| compound | space group | system | theory | remark | surface energy σ [J m⁻²] |
|---|---|---|---|---|---|
| MgCd2HgTe4 | R3m | (11-20) surface, 4.6 Å film | HSE | - | 0.2 |
| InSn₂(001) slab | I4/mmm, No. 139 | 7.4 Å film | HSE | doubtful: it includes the strain energy of another functional's geometry | 0.5 |